Task: estimate the DFT (PBE) result for BaOs2SiP (I4mm, No. 107).
Answer: ΔHf -0.5 eV/atom

Q: What does r2SCAN meta-GGA give for La3Fe2H13 (R-3m, No. 166)?
A: The ΔHf is -0.5 eV/atom.

Q: What does r2SCAN meta-GGA give for ThV2Si2(101) (I4/mmm, No. 139)?
A: The surface energy γ is 2.1 J m⁻².

Task: estimate the RPBE result for Pd4PtSnP(112) (Pmm2, No. 25).
Answer: DFT (RPBE) adsorption energy for C* 3.24 eV, ΔE_CH3* (RPBE) 0.69 eV and ΔE(*C) − ΔE(*CH3) (GGA-RPBE) 2.55 eV

Q: What does VASP (PBEsol) give for GaAs co-doped with 10^18 cm⁻³ Be and 10^18.9 cm⁻³ S and grown at 600 °C with an anion share of 0.7?
A: The log10 hole carrier concentration (cm-3) is 10.11, the decimal logarithm of the compensation charge density in cm⁻³ is 18.89, the log10 concentration at the solubility limit (at./cm³) is 16.79 and the thermodynamic supersaturation is 0.105 eV.

Q: What does our DFT code (r2SCAN, Freysoldt) give for three-coordinated O vacancy next to the Al dopant in HfO2 (Δμ(O) = −1.5 eV)?
A: The defect relaxation energy for the first captured electron is 1.06 eV, the effective electron correlation energy U is 0.484 eV and the binding energy Eb is 1.21 eV.

Q: What does r2SCAN+rVV10 give for Nb2SeS3 (Pm, No. 6)?
A: The ρ is 4.87 g cm⁻³, the energy above the convex hull of competing phases is 11 meV per atom and the cohesive energy per atom is 5.39 eV/atom.

Q: What does VASP (PBE) give for the GaIn3P2As2-on-Ga3InAs4 stack (Ga3InAs4 strain +0.8%, cation-first sequence) (remark: positive if it keeps its carrier in the second material)?
A: The VBM offset is 0.166 eV and the conduction band edge offset is 0.129 eV.

Task: estimate the r2SCAN+rVV10 result for Lu2SiI2 (R-3m, No. 166).
Answer: ρ 6.83 g cm⁻³, energy above the convex hull of competing phases -29 meV per atom and cohesive energy per atom 4.59 eV/atom

Task: estimate the DFT (PBE) result for Pt3In7(110) (Im-3m, No. 229).
Answer: surface energy γ 0.8 J m⁻²

Task: estimate the r2SCAN+rVV10 result for the (001) surface of BaZr2SeS3 (I4/mmm).
Answer: work function 3.6 eV

Task: estimate the r2SCAN+rVV10 result for Sc2CBr2 (P3m1, No. 156).
Answer: ρ 4.38 g cm⁻³, energy above the convex hull of competing phases 75 meV per atom and cohesive energy per atom 5.27 eV/atom

Q: What does r2SCAN meta-GGA give for NaHgPO4 (Cmcm, No. 63)?
A: The computed minimum direct band gap is 2.39 eV.

Task: estimate the an independent-particle absorption spectrum (r2SCAN, shifted to HSE06's gap) result for CsAlSiO4 (P31c) (gap: HSE06, wavelength: 589, thickness: 500).
Answer: Abbe's number 72.3

Q: What does r2SCAN meta-GGA give for W2B (I4/mcm, No. 140)?
A: The ρ is 17.09 g cm⁻³, the energy above the convex hull of competing phases is -13 meV per atom, the cohesive energy per atom is 7.64 eV/atom and the DOS at the Fermi level is 0.54 per eV per atom.
In experiments on it, the density is 17.14 g/cm³ (γ, tetragonal).

Task: estimate the DFT code (r2SCAN) result for WS2, doped with 10^18 cm⁻³ As, grown at 675 °C with anion share 0.1 (remark: an upper limit).
Answer: decimal logarithm of the compensation charge density in cm⁻³ 12